When the (0001) face of hcp copper (8.3 Å thick) is calculated with EAM (force field), the surface energy is 1.22 J/m². In the lab, Cu (Fm-3m) shows a mean surface energy of 1.78 J/m².
We ran PBE+D3(BJ) on a (110) film of GaP (about 10 Å thick, with N for the outermost P) and found that its ionization potential is 4.88 eV.
We ran PBE+D3(BJ) on Sn₄S₅Se₃ (No. 8) and found that its mean spacing of the layers is 5.911 Å.
When a two-dimensional crystal of Sn₄S₂TeSe is calculated with HSE06, the computed band gap is 1.04 eV.
We ran PBEsol on the (110) face of rock-salt zinc oxide (No. 225) (6.0 Å thick) and found that its electron affinity is 5.24 eV. When ZnO (P63mc) is measured, the electron affinity is 4.2 eV.
We ran PBEsol on neutral Ga_In (site 2 of 3) in In₃Ga₂As₅ (No. 8) (30-atom cell, μ_i = μ_i(pure element)) and found that its defect formation energy is -0.27 eV.
When the (11-20) surface of NiAs-type CrSb (P63/mmc) (8.0 Å film) is calculated with r2SCAN, the density of states within about 0.4 eV of the Fermi level is 0.495 states/eV per atom, the spin polarisation near the Fermi level is 45.98 % and the largest spin moment on one atom is 3.627 μB.
We ran LDA on Cd_Ag in silver nitrate (No. 161) (dopant: Cd, 12.5%) (remark: doubtful: the moment doesn't fit the electron count, so bands are partly filled on this k-mesh) and found that its computed widest gap near the Fermi level is 1.203 eV and its computed gap between filled and empty levels is 0.000 eV.